Calculations on interstitial P in RhSi in Pnma (another low site, P takes a site of Si and pushes that atom out, P next to 6 Rh and 1 Si, host Si displaced off the lattice sites, 0.21 Å from the nearest ideal Si site) with r2SCAN+rVV10 on rescaled r2SCAN geometries (remark: not checked against measurements; the lowest interstitial has a host atom off its site, which may take a high barrier to reach) yield a ZPE-uncorrected site energy measured from the r2SCAN-preferred phosphorus site (coordination of 6 Rh and 2 Si, host silicon displaced off the lattice sites) of 0.14 eV. With r2SCAN+rVV10 on rescaled r2SCAN geometries, we obtain for an interstitial Ar atom in Pd in Fm-3m (alternative low site, Ar in a 6-fold Pd environment, host Pd displaced, 1.38 Å from the nearest perfect-lattice Pd site) (remark: not checked against measurements; run without spin, though r2SCAN would give the crystal moments; the small cell strains the interstitial, raising its energy) an energy above the r2SCAN most stable configuration, 13-fold Pd-coordinated Ar with host Pd shifted from its lattice positions, ZPE not included of 0.00 eV. With r2SCAN+rVV10 on rescaled r2SCAN geometries, we obtain for an interstitial P atom in Ni<sub>2</sub>Al<sub>3</sub> in P-3m1 (competing low-energy geometry, P_Al plus the kicked-out Al in an off-lattice position, P coordination: 5 Ni + 4 Al, d(P–nearest ideal Al site) = 0.19 Å) (remark: not checked against measurements) a ZPE-uncorrected site energy measured from the r2SCAN-preferred phosphorus site (coordination of 6 Ni and 4 Al, host aluminum displaced off the lattice sites) of 0.16 eV. With r2SCAN+rVV10 on rescaled r2SCAN geometries, we obtain for an interstitial Ar atom in Ni<sub>2</sub>Si in Pnma (another low site, Ar takes a site of Si and pushes that atom out, Ar next to 10 Ni and 1 Si, host Si/Ni displaced off the lattice sites, 0.21 Å from the nearest ideal Si site) (remark: not checked against measurements; the whole cell distorts with the interstitial, so it may depend much on the cell's size; the small cell strains the interstitial, raising its energy) an energy difference from r2SCAN's most stable Ar site with 9 Ni plus 1 Si neighbors and off-lattice host Si/Ni, excluding ZPE of 0.01 eV.